At the the study of adsorption in HSE06 (starting from r²SCAN's structures) level, the (0001) surface plane of Pb₅Nb₃O₁₂F (P6₃/m) shows a H adsorption energy (HSE06) of 0.72 eV.
According to r2SCAN meta-GGA, the (101̄0) surface plane of Mg₂ZrIr₃ (P3̄m1) has a surface energy σ of 2.19 J/m2.
According to r2SCAN meta-GGA, MnIr₃Al₄ (Pmmm) has a density ρ of 11.40 g/cm³, a signed distance to the hull of all other phases (positive above) of 59 meV/atom, an E_coh of 5.71 eV/atom and a DOS at the Fermi level of 0.32 per eV per atom.
At the r²SCAN+rVV10 level, C-type Y₂O₃ (spin-unpolarized) shows a calculated electronic band gap of 4.60 eV. Experimentally, Y2O3 (Ia-3) has a band gap of 5.6 eV (approximate).
According to r²SCAN+rVV10, the (103) surface plane of KGa₃Ge (I4mm) has a surface energy σ of 0.76 J/m2.
At the r2SCAN meta-GGA level, Gd₆Ni₁₂Ga₄H (Im3̄m) shows an atomic volume of 15.1 Å^3/atom.
At the the study of adsorption in HSE06 (starting from r²SCAN's structures) level, the (110) surface plane of KGaTe₂ (I4̄2d) shows a H adsorption energy (HSE06) of 0.77 eV.
At the HSE06 hybrid DFT level, SrInAlTe₄ (I222) shows a calculated electronic band gap of 1.81 eV.
At the r²SCAN+rVV10 level, Ca₃La₃Pt₄ (R3̄) shows a magnetization M of 0.00 μB per atom.
At the r2SCAN meta-GGA level, Co₄Si (P1̄) shows a magnetization M of 1.23 μB per atom.
At the r2SCAN meta-GGA level, Cu₁₃Si₂ (P1̄) shows a bulk elastic modulus of 163 GPa.
According to r2SCAN meta-GGA, U₂Ru₆B (Fm3̄m) has a magnetization M of 0.00 μB per atom.